DFT results

S substituting for Si at the NiSi2(110)/Si(110) interface, 1.59×10¹⁴ cm⁻² by DFT-HSE06 (remark: an idealized interface; the same calculation in r2SCAN failed its lab check) => energy relative to the main interface site (in place of Si, in the interior of Si) 1.51 eV, energy relative to the main interface site (in place of Si, in the third atomic layer of Si) 1.27 eV, energy relative to the main interface site (in place of Si, in the first atomic layer of Si) 0.00 eV, energy relative to the main interface site (in place of Si, in the interior of NiSi2) 1.15 eV
N substituting for Si at the Y3Si5(0001)/Si(111) interface, 1.3×10¹⁴ cm⁻² by DFT-r2SCAN (remark: another sort of site lies lower; a lone dopant may differ; an idealized interface; this method failed its lab check) => energy relative to the main interface site (in place of Si, in the interface) 0.00 eV, energy relative to the main interface site (in place of Si, in the interior of Y3Si5) 0.83 eV, energy relative to the main interface site (as an interstitial, in the interior of Y3Si5) 0.00 eV
substitutional Ge at the SiO2/Si(001) interface, Si site, abrupt interface model, 1.69×10¹⁴ cm⁻² by DFT-r2SCAN (remark: energies inside the oxide are probably several eV too high; an idealized interface; this method failed its lab check) => energy relative to the main interface site (in place of Si, in the interior of Si) 0.06 eV, energy relative to the main interface site (in place of Si, in the sixth atomic layer of Si) 0.06 eV, energy relative to the main interface site (in place of Si, in the third atomic layer of Si) 0.06 eV, energy relative to the main interface site (in place of Si, in the second atomic layer of Si) 0.00 eV, energy relative to the main interface site (in place of Si, in the first atomic layer of Si) 1.63 eV, energy relative to the main interface site (in place of O, in the interior of SiO2) 2.76 eV
Sb-for-As substitution at the Pd/GaAs interface, Pd(001) on GaAs(001), 1.56×10¹⁴ cm⁻² by DFT-HSE06 (remark: an idealized interface; the same calculation in r2SCAN failed its lab check on Si and Ge) => energy relative to the main interface site (in place of As, in the interior of GaAs) 0.24 eV, energy relative to the main interface site (in place of As, in the fourth atomic layer of GaAs) 0.22 eV, energy relative to the main interface site (in place of As, in the second atomic layer of GaAs) 0.00 eV
Ti5Si3(10-11) film on Si(001) substrate, Zr on the Ti site at the interface, 1.69×10¹⁴ cm⁻² by DFT-r2SCAN (remark: the contact is strongly strained; an idealized interface; this method failed its lab check) => energy relative to the main interface site (as an interstitial, in the interior of Si) 3.80 eV, energy relative to the main interface site (in place of Ti, in the first atomic layer of Ti5Si3) 0.00 eV, energy relative to the main interface site (in place of Ti, in the third atomic layer of Ti5Si3) 0.34 eV, energy relative to the main interface site (in place of Ti, in the fourth atomic layer of Ti5Si3) 0.44 eV, energy relative to the main interface site (in place of Ti, in the interior of Ti5Si3) 0.31 eV
Cl as an interstitial at the interface of NiSi(100) on Si(111), 1.3×10¹⁴ per cm² by DFT-HSE06 (remark: another sort of site lies lower; the contact is strongly strained; a lone dopant may differ; an idealized interface; the same calculation in r2SCAN failed its lab check) => energy relative to the main interface site (as an interstitial, in the interior of Si) 1.44 eV, energy relative to the main interface site (as an interstitial, in the interface) 0.00 eV, energy relative to the main interface site (in place of Si, in the first atomic layer of Si) -0.62 eV, energy relative to the main interface site (as an interstitial, in the interior of NiSi) 3.38 eV
In in place of Ge or Si at the interface of SiO2 on Si0.75Ge0.25(001), 1.66×10¹⁴ per cm² by DFT-r2SCAN (remark: energies inside the insulator are largely the cost of charging the slab; an idealized interface; this method failed its lab check) => energy relative to the main interface site (in place of Si, in the first atomic layer of Si0.75Ge0.25) 1.26 eV, energy relative to the main interface site (in place of Si, in the interior of SiO2) 5.36 eV, energy relative to the main interface site (as an interstitial, in the interior of SiO2) 1.03 eV
F interstitial at the TiSi/Si interface with TiSi(001) ∥ Si(111), 1.95×10¹⁴ cm⁻² by DFT-r2SCAN (remark: another sort of site lies lower; the contact is strongly strained; an idealized interface; this method failed its lab check) => energy relative to the main interface site (as an interstitial, in the interior of Si) 0.93 eV, energy relative to the main interface site (as an interstitial, in the interface) 0.00 eV, energy relative to the main interface site (in place of Si, in the first atomic layer of TiSi) -0.17 eV, energy relative to the main interface site (as an interstitial, in the interior of TiSi) 1.16 eV, energy relative to the main interface site (in place of Si, in the interior of TiSi) 1.03 eV
N in place of Ge or Si at the interface of CoSi2(001) on Si0.5Ge0.5(001), 1.62×10¹⁴ per cm² by DFT-r2SCAN (remark: another sort of site lies lower; the contact is strongly strained; an idealized interface; this method failed its lab check) => energy relative to the main interface site (in place of Ge, in the interior of Si0.5Ge0.5) 2.74 eV, energy relative to the main interface site (as an interstitial, in the interior of Si0.5Ge0.5) 2.00 eV, energy relative to the main interface site (in place of Ge, in the seventh atomic layer of Si0.5Ge0.5) 2.73 eV, energy relative to the main interface site (in place of Si, in the third atomic layer of Si0.5Ge0.5) 2.33 eV, energy relative to the main interface site (in place of Ge, in the first atomic layer of Si0.5Ge0.5) 1.24 eV, energy relative to the main interface site (in place of Si, in the first atomic layer of Si0.5Ge0.5) 0.88 eV
C in place of N at the interface of Pd(001) on GaN(0001), 1.42×10¹⁴ per cm² by DFT-HSE06 (remark: a lone dopant may differ; an idealized interface; the same calculation in r2SCAN failed its lab check on Si and Ge) => energy relative to the main interface site (in place of N, in the interior of GaN) 1.37 eV, energy relative to the main interface site (in place of N, in the fourth atomic layer of GaN) 0.85 eV, energy relative to the main interface site (in place of N, in the second atomic layer of GaN) 0.00 eV
NiAl(001)/GaAs(001) interface with Te substituted for As, 1.56×10¹⁴ cm⁻² by DFT-r2SCAN (remark: a lone dopant may differ; an idealized interface; this method failed its lab check on Si and Ge) => energy relative to the main interface site (in place of As, in the interior of GaAs) 1.16 eV, energy relative to the main interface site (in place of As, in the seventh atomic layer of GaAs) 0.93 eV, energy relative to the main interface site (in place of As, in the third atomic layer of GaAs) 0.41 eV, energy relative to the main interface site (in place of As, in the first atomic layer of GaAs) 0.00 eV
substitutional In on Ge or Si sites at the Si0.5Ge0.5/Si(110) interface, 1.19×10¹⁴ cm⁻² by DFT-r2SCAN (remark: the alloy is an ordered stand-in) => energy relative to the main interface site (in place of Si, in the interior of Si) 0.21 eV, energy relative to the main interface site (in place of Si, in the fifth atomic layer of Si) 0.21 eV, energy relative to the main interface site (in place of Si, in the third atomic layer of Si) 0.18 eV, energy relative to the main interface site (in place of Si, in the first atomic layer of Si) 0.10 eV, energy relative to the main interface site (in place of Ge, in the first atomic layer of Si0.5Ge0.5) 0.04 eV, energy relative to the main interface site (in place of Si, in the first atomic layer of Si0.5Ge0.5) 0.06 eV
hydrogen at an interfacial interstitial position in the NiGe(001)/Ge(001) contact, 1.03×10¹⁴ cm⁻² by DFT-HSE06 (remark: the contact is strongly strained; an idealized interface; the same calculation in r2SCAN failed its lab check) => energy relative to the main interface site (as an interstitial, in the interior of Ge) 1.71 eV, energy relative to the main interface site (as an interstitial, in the interface) -0.02 eV, energy relative to the main interface site (as an interstitial, in the interior of NiGe) 0.83 eV
Sn_Al or Sn_Ga at the Al0.25Ga0.75N/GaN(0001) interface, 2.85×10¹⁴ cm⁻² by DFT-HSE06 => energy relative to the main interface site (in place of Ga, in the interior of GaN) -0.03 eV, energy relative to the main interface site (in place of Ga, in the third atomic layer of GaN) 0.00 eV, energy relative to the main interface site (in place of Ga, in the first atomic layer of GaN) 0.03 eV, energy relative to the main interface site (in place of Ga, in the interior of Al0.25Ga0.75N) 0.07 eV
substitutional In on the Ga site at the Pd(001)/GaN(0001) interface, 1.42×10¹⁴ cm⁻² by DFT-r2SCAN (remark: an idealized interface; this method failed its lab check on Si and Ge) => energy relative to the main interface site (in place of Ga, in the interior of GaN) 0.98 eV, energy relative to the main interface site (in place of Ga, in the fifth atomic layer of GaN) 0.96 eV, energy relative to the main interface site (in place of Ga, in the third atomic layer of GaN) 0.78 eV, energy relative to the main interface site (in place of Ga, in the first atomic layer of GaN) 0.00 eV
Fe_i at the SiO2/Si(001) interface (interface model with a dimer), 1.69×10¹⁴ cm⁻² by DFT-r2SCAN (remark: energies inside the insulator are largely the cost of charging the slab; an idealized interface; this method failed its lab check) => energy relative to the main interface site (as an interstitial, in the interior of Si) -0.09 eV, energy relative to the main interface site (as an interstitial, in the interface) 0.00 eV, energy relative to the main interface site (in place of O, in the interior of SiO2) 1.97 eV, energy relative to the main interface site (as an interstitial, in the interior of SiO2) 2.85 eV
Ga in place of Ge or Si at the interface of NiSi0.5Ge0.5(10-1) on Si0.5Ge0.5(111), 1.88×10¹⁴ per cm² by DFT-HSE06 (remark: an idealized interface; the same calculation in r2SCAN failed its lab check) => energy relative to the main interface site (in place of Si, in the interior of Si0.5Ge0.5) 1.12 eV, energy relative to the main interface site (in place of Si, in the third atomic layer of Si0.5Ge0.5) 0.94 eV, energy relative to the main interface site (in place of Si, in the first atomic layer of NiSi0.5Ge0.5) 0.00 eV, energy relative to the main interface site (in place of Ge, in the second atomic layer of NiSi0.5Ge0.5) 0.15 eV, energy relative to the main interface site (in place of Ge, in the interior of NiSi0.5Ge0.5) 0.28 eV
Sb substituting for Si at the ZrSi(001)/Si(111) interface, 1.95×10¹⁴ cm⁻² by DFT-r2SCAN (remark: the contact is strongly strained; an idealized interface; this method failed its lab check) => energy relative to the main interface site (in place of Si, in the interior of ZrSi) 1.47 eV
O as an interstitial at the interface of GaAs on Ge(001), 1.55×10¹⁴ per cm² by DFT-r2SCAN (remark: a nearly equal site gives another shift) => energy relative to the main interface site (as an interstitial, in the interior of Ge) 0.10 eV, energy relative to the main interface site (as an interstitial, in the interface) 0.00 eV, energy relative to the main interface site (as an interstitial, in the interior of GaAs) 0.56 eV
GaP/Si(001) heterojunction with N replacing an interfacial Si atom, 1.69×10¹⁴ cm⁻² by DFT-r2SCAN (remark: another sort of site lies lower) => energy relative to the main interface site (in place of Si, in the first atomic layer of Si) 1.19 eV
Be in place of Al or In at the interface of In0.5Al0.5As on InP(001), 1.43×10¹⁴ per cm² by DFT-HSE06 => energy relative to the main interface site (in place of In, in the interior of InP) 0.18 eV, energy relative to the main interface site (in place of In, in the first atomic layer of InP) 0.06 eV, energy relative to the main interface site (in place of Al, in the second atomic layer of In0.5Al0.5As) 0.00 eV, energy relative to the main interface site (in place of Al, in the interior of In0.5Al0.5As) 0.03 eV
As substituting for Si at the ZrSi2(010)/Si(001) interface, 1.69×10¹⁴ cm⁻² by DFT-HSE06 (remark: the contact is strongly strained; an idealized interface; the same calculation in r2SCAN failed its lab check) => energy relative to the main interface site (in place of Si, in the interior of Si) 0.77 eV, energy relative to the main interface site (in place of Si, in the third atomic layer of Si) 0.52 eV, energy relative to the main interface site (in place of Si, in the second atomic layer of ZrSi2) 0.00 eV, energy relative to the main interface site (in place of Si, in the third atomic layer of ZrSi2) 0.08 eV, energy relative to the main interface site (in place of Si, in the interior of ZrSi2) -0.14 eV
boron replacing germanium or silicon at the interface of NiSi0.5Ge0.5(010) on Si0.5Ge0.5(001), 1.62×10¹⁴ cm⁻² by DFT-HSE06 (remark: an idealized interface; the same calculation in r2SCAN failed its lab check) => energy relative to the main interface site (in place of Si, in the interior of Si0.5Ge0.5) 1.04 eV, energy relative to the main interface site (in place of Si, in the third atomic layer of Si0.5Ge0.5) 0.66 eV, energy relative to the main interface site (in place of Si, in the first atomic layer of NiSi0.5Ge0.5) 0.00 eV, energy relative to the main interface site (in place of Ge, in the interior of NiSi0.5Ge0.5) 1.02 eV
GeO2/Ge(111) heterojunction with Ga replacing an interfacial Ge atom, 1.79×10¹⁴ cm⁻² by DFT-HSE06 (remark: energies inside the insulator are largely the cost of charging the slab; an idealized interface; this method failed its lab check) => energy relative to the main interface site (in place of Ge, in the interior of Ge) 0.22 eV, energy relative to the main interface site (in place of Ge, in the first atomic layer of Ge) 0.00 eV